r2SCAN meta-GGA predicts that tetragonal Rb2CuAuCl2Br4 (#139) (external pressure of 1 GPa) has a V/N of 28.6 Å³ per atom. rev-vdW-DF2 gives TiNbS (P4/nmm) a density of electronic states g(E) within roughly 0.2 eV on either side of the Fermi level of 0.599 states/eV per atom. r2SCAN meta-GGA predicts that imiterite Ag2HgS2 has a calculated energy band gap of 0.84 eV. SevenNet-0 (machine-learned potential) predicts that cubic BeCu3Te4 (#215) has a ΔH_f of -0.12 eV/atom.